At the HSE06 level, CuSnSb [P3m1] shows a calculated VBM–CBM gap of 0.0 eV.
According to HSE06, Rb2VO(P2O7) [Pnma, no. 62] has a calculated VBM–CBM gap of 4.5 eV.
According to r2SCAN+rVV10, RbLaPuCl6 [P-31c, no. 163] has a calculated VBM–CBM gap of 0.6 eV.
According to HSE06, CaCuF4 [Cmc21, no. 36] has a calculated VBM–CBM gap of 4.8 eV.
According to r2SCAN, MgZnSnF6 [P312, no. 149] has a calculated VBM–CBM gap of 4.0 eV.
According to HSE06, rhombohedral graphite (carbon) [R-3m, no. 166] has a calculated VBM–CBM gap of 0.0 eV. In experiments on C (diamond, Fd-3m), the band gap is 5.4 eV (0 K).
At the HSE06 level, Ca2IrH5 [I4mm, no. 107] shows a calculated VBM–CBM gap of 1.6 eV.
According to HSE06, AgTi2S4 [C2/m, no. 12] has a calculated VBM–CBM gap of 0.0 eV.
At the HSE06 level, C24H28B2N4Ni [P-1, no. 2] shows a calculated VBM–CBM gap of 4.1 eV.
At the HSE06 level, NiRh2Pt [P4mm, no. 99] shows a calculated VBM–CBM gap of 0.0 eV.
At the HSE06 level, V2O(BO3) [P21/c, no. 14] shows a calculated VBM–CBM gap of 0.0 eV.
At the HSE06 level, BaAgSb [P-6m2, no. 187] shows a calculated VBM–CBM gap of 0.5 eV.
At the HSE06 level, TlCu2ZrCl8 [P-1, no. 2] shows a calculated VBM–CBM gap of 1.0 eV.
According to HSE06, NpPuO6 [P-1, no. 2] has a calculated VBM–CBM gap of 2.4 eV.
According to HSE06, Al2WO6 [P42/mnm] has a calculated VBM–CBM gap of 3.0 eV.
At the HSE06 level, C16H16CuN2O10 [P-1, no. 2] shows a calculated VBM–CBM gap of 2.8 eV.